Calculated properties

Within GGA-PBEsol, an Ag<sub>Pd</sub> center in cubic Laves phase SrPd<sub>2</sub> (1 in 16) is found to have a substitution energy E<sub>sub</sub> of 0.49 eV.
A Pb<sub>In</sub> center (next to 6 In and 6 Nb) in TiNbInC in P-6m2, no. 187 (1 in 8) was studied in LDA (remark: doubtful: it includes the strain energy of another functional's geometry), where its substitution energy E<sub>sub</sub> equals 0.59 eV.
Within TPSS, a Ga<sub>C</sub> center (site 2 of 2) in GeC<sub>3</sub>O<sub>8</sub> in C2, no. 5 (1 in 6) (remark: doubtful: it includes the strain energy of another functional's geometry) is found to have a substitution energy E<sub>sub</sub> of -2.14 eV.
Within MACE-MPA-0 (machine-learned potential), a S<sub>N</sub> center (next to 6 Zr) in ordered Hf<sub>0.25</sub>Zr<sub>0.75</sub>N in Pm-3m, no. 221 (1 in 32) is found to have a substitution energy E<sub>sub</sub> of 2.13 eV.
Ge substituting for Al in LaYAl2O6 in Imm2 (1 in 8) was studied in SevenNet-0 (machine-learned potential), where its substitution energy E<sub>sub</sub> equals 4.92 eV.
Within r²SCAN, a Sc<sub>La</sub> center (site 2 of 2) in cubic lanthanum oxide in Ia-3, no. 206 (1 in 16) is found to have a substitution energy E<sub>sub</sub> of 0.46 eV.
Sb substituting for Ge in HfGeO4 in Cmmm (under -0.8% of biaxial strain in the (010) plane (on the ordered crystal's own axes), 1 in 4) was studied in GGA-PBE (remark: doubtful: it includes the strain energy of another functional's geometry), where its substitution energy E<sub>sub</sub> equals 2.05 eV.
Within rev-vdW-DF2, an As<sub>Te</sub> center (next to 6 Ge) in Sc<sub>2</sub>Ge<sub>2</sub>Te<sub>5</sub> in P-3m1, no. 164 (1 in 20) is found to have a substitution energy E<sub>sub</sub> of 0.48 eV.
A Cd<sub>Tl</sub> center in NaTlIn<sub>2</sub>C<sub>2</sub> in P-6m2, no. 187 (1 in 4) was studied in r²SCAN, where its substitution energy E<sub>sub</sub> equals 0.58 eV.
A Ge<sub>Bi</sub> center in Na<sub>3</sub>BiO<sub>4</sub> in P2/c, no. 13 (1 in 4) was studied in GGA-PBEsol, where its substitution energy E<sub>sub</sub> equals -0.70 eV.
Within GGA-PBEsol, a Nb<sub>Ti</sub> center (site 2 of 2) in Ti<sub>2</sub>HfCN<sub>2</sub> in Imm2, no. 44 (1 in 10) is found to have a substitution energy E<sub>sub</sub> of 1.07 eV.
A Se<sub>S</sub> center in ordered SnS<sub>0.5</sub>Te<sub>0.5</sub> in R-3m, no. 166 (1 in 7) was studied in r²SCAN, where its substitution energy E<sub>sub</sub> equals -0.06 eV.
Rb substituting for K in K2ZrO3 in Pnma (1 in 8) was studied in r²SCAN, where its substitution energy E<sub>sub</sub> equals 0.10 eV.
A W<sub>V</sub> center in tetragonal rutile vanadium dioxide (under +1.6% of biaxial strain in the (001) plane, 1 in 8) was studied in WC (remark: doubtful: it includes the strain energy of another functional's geometry), where its substitution energy E<sub>sub</sub> equals 0.88 eV.
Nb substituting for Ti in VTiCN in R3m (1 in 7) was studied in GGA-PBEsol, where its substitution energy E<sub>sub</sub> equals 1.18 eV.
Within MACE-MPA-0 (machine-learned potential), a vanadium substitutional on Pb in TiPbS<sub>2</sub>Se<sub>2</sub> in P3m1, no. 156 (1 in 4) (remark: doubtful: it includes the strain energy of another functional's geometry) is found to have a substitution energy E<sub>sub</sub> of -2.89 eV.
A Sb<sub>Se</sub> center in Mo<sub>2</sub>S<sub>2</sub>SeTe in P3m1, no. 156 (1 in 4) was studied in LDA (remark: doubtful: it includes the strain energy of another functional's geometry), where its substitution energy E<sub>sub</sub> equals 1.63 eV.
Within r²SCAN, a Si<sub>In</sub> center in HgInGaTe<sub>4</sub> in I-4, no. 82 (1 in 5) (remark: doubtful) is found to have a substitution energy E<sub>sub</sub> of 1.78 eV.
Within TPSS, S substituting for C in Si3C in R-3m (1 in 8) (remark: doubtful: it includes the strain energy of another functional's geometry) is found to have a substitution energy E<sub>sub</sub> of -0.47 eV.
Bismuth at the selenium position (BiSe) in Ge4SSeTe2 in Pm, #6 (1 in 4) was studied in GGA-PBEsol, where its substitution energy E<sub>sub</sub> equals 1.15 eV.
Within GGA-PBE, a Ba<sub>La</sub> center in La<sub>2</sub>CuSi<sub>3</sub> in P-6m2, no. 187 (1 in 8) (remark: doubtful: it includes the strain energy of another functional's geometry) is found to have a substitution energy E<sub>sub</sub> of 1.31 eV.
A Bi<sub>S</sub> center in SnGe<sub>2</sub>SSe<sub>2</sub> in P3m1, no. 156 (1 in 4) was studied in GGA-PBEsol, where its substitution energy E<sub>sub</sub> equals 1.75 eV.
A Mn<sub>Ru</sub> center in marcasite ruthenium diphosphide (1 in 8) was studied in r2SCAN+rVV10, where its substitution energy E<sub>sub</sub> equals 0.89 eV.
A Fe<sub>Ge</sub> center in zinc germanium nitride (ZnGeN<sub>2</sub>) in P3m1, no. 156 (1 in 9) was studied in GGA-PBE, where its substitution energy E<sub>sub</sub> equals 0.71 eV.